First-principles data

the reaction TaBr* + H* → Ta* + HBr* on Si-terminated TaSi2(10-12) | harmonic transition-state theory on r2SCAN+rVV10//rev-vdW-DF2 (remark: the same calculation in rev-vdW-DF2 missed its lab check on barriers; the saddle is mainly another motion than the bond's breaking) | log10(kf/s⁻¹) at 200 °C, per site at unit coverages: -18.3 | log10(kf/s⁻¹) at 300 °C, per site at unit coverages: -12.6 | log10(kf/s⁻¹) at 400 °C, per site at unit coverages: -8.6 | 300 °C reverse rate constant per site at unit coverages, log10(k/s⁻¹): 12.8
gaseous NbCl5, 10 Pa in 100 Pa of N2 | ωB97M(2)//PBE0-D3(BJ) (remark: not checked against measurements) | log10 of the thermodynamic equilibrium fraction of formula units found as monomers at T = 100 °C: 0.0 | log10 of the thermodynamic equilibrium fraction of formula units found as monomers at T = 200 °C: 0.0 | log10 of the thermodynamic equilibrium fraction of formula units found as monomers at T = 300 °C: 0.0 | log10 of the thermodynamic equilibrium fraction of formula units found as monomers at T = 400 °C: 0.0
self-trapped holes (a peroxide at charge +2) in amorphous InGaZnO4 of low density (5.53 g/cm³) | HSE06 (relaxed in HSE06) (remark: a learned potential made the glass; not checked against measurements, and a related check on crystals missed) | site-to-site standard deviation of the +2/0 thermodynamic transition level (sites at the valence band edge): 0.18 eV | site-to-site standard deviation of the +2/+1 thermodynamic transition level (sites at the valence band edge): 0.46 eV | site-to-site standard deviation of the +1/0 thermodynamic transition level (sites at the valence band edge): 0.20 eV | standard deviation of the (+2/0) charge transition level above the VBM, across sites at the top of the valence band: 0.20 eV | standard deviation of the (+2/+1) charge transition level above the VBM, across sites at the top of the valence band: 0.47 eV | standard deviation of the (+1/0) charge transition level above the VBM, across sites at the top of the valence band: 0.23 eV
Ge-Si hydrolysis step in acidic wet etching of SiGe (modeled by the Ge(SiH3)(OH)2-SiH3 cluster) with aqueous H3O⁺, 3 further explicit waters, etchant at 1 mol/L, direct path with no adduct | ωB97M-V/C-PCM//B3LYP-D4 (remark: this method missed its lab check; probably too high, as the hydronium must stay beside the bond; ωB97M-V's barriers for Ge and SiGe are far above those from measured etch rates) | Gibbs energy of activation at 25 °C taken as the largest increase from the reactants or any preceding minimum: 207.1 kJ mol⁻¹ | log10 of the reaction rate per bond in 1/s from the Eyring equation at 25 °C with 1 M etchant: -23.5
polar o-phase of Hf0.5Zr0.5O2 (space group Pca2_1) doped with W at 12.5% of cation sites and charge-balanced by vacancies on 6.25% of cation sites, stress-free, one quasi-random Zr14Hf12W4O64 cell | DFT-LDA | εr^S (static, mean): 27.7 | low-frequency dielectric constant along [100], the long axis, at constant strain: 23.1 | static dielectric tensor component ε22 at constant strain: 28.1 | static relative permittivity εr along the polar c-axis at constant strain: 31.9
substitutional Mo on Al sites at the Σ3 (112)[1-10] STGB in CsCl-structured NiAl, 2.49 solute atoms per nm² | DFT (r2SCAN) | smallest distance between an molybdenum atom and any nickel atom: 2.48 Å | smallest distance between an molybdenum atom and any aluminum atom: 2.55 Å | Q_Bader of solute Mo: 0.06 e | expansion normal to the boundary relative to the clean boundary: 0.06 Å
Mo5Si3 (space group I4/mcm, No. 140), 0.2 at.% excess Mo | RPBE + dilute-defect thermodynamics (remark: the same calculation in r2SCAN missed its lab check on diffusion in compounds; a lower path may exist) | in-plane (⟂ c) effective diffusion activation energy at 300 °C, Mo vacancy mechanism, including formation and migration terms: 5.66 eV | in-plane (⟂ c) effective diffusion activation energy at 300 °C, Si vacancy mechanism, including formation and migration terms: 6.04 eV | effective activation energy for diffusion in the basal plane via the Mo antisite-vacancy pair at 300 °C (formation + migration): 4.50 eV | effective activation energy for diffusion in the basal plane via the Si antisite-vacancy pair at 300 °C (formation + migration): 7.98 eV | Q2V,eff (⟂ c, 300 °C), E_f,2V + Em,2V: 4.87 eV
AlCl3 adsorbed on bare α-Al2O3(0001), coverage 0.73 per nm², intact | ωB97M-V//r2SCAN+rVV10 (remark: not checked against measurements; counts from the monomer, though the vapour can be largely dimers) | adsorption energy E_ads (negative = exothermic): -5.67 eV
reaction Co(Cp)* → Co* + (Cp)* on Al/Co-terminated CoAl(110) | optB88-vdW//rev-vdW-DF2 (remark: this method puts whole depositions too far uphill; the program warned about an electronic state) | reaction energy for separately adsorbed reactants and products: 0.83 eV
gaseous SeI3, name: selenium triiodide | B2GP-PLYP-D3(BJ)//ωB97X-D3(BJ) (remark: not checked against measurements) | first vertical ionization energy: 8.05 eV | adiabatic ionisation energy: 7.53 eV | adiabatic electron affinity EA_ad: 3.77 eV
Cl-covered Si(001)-2×1 with rebonded SB steps, reaction SiCl2(g) + Cl* → SiCl3* (insertion in a surface bond) at a surface Si atom that is rebonded to a step, 4.73 nm² cell | HSE06-D3(BJ)//r2SCAN+rVV10 with a ωB97M-V cluster correction (remark: not checked against measurements) | Ea (relative to the adsorbed state): 0.67 eV | ETS relative to separated reactants: 0.10 eV | reverse activation energy: 1.98 eV | ΔE‡_overall, largest rise from any state to a subsequent one: 0.67 eV
the gas-phase reaction B(OtBu)3 + NH3 → B(NH2)(OtBu)2 + tBuOH | CCSD(T)//PBE0-D3(BJ) (remark: not checked against measurements) | molar enthalpy of reaction, Δ_rH_m, at 298 K: 42.8 kJ mol⁻¹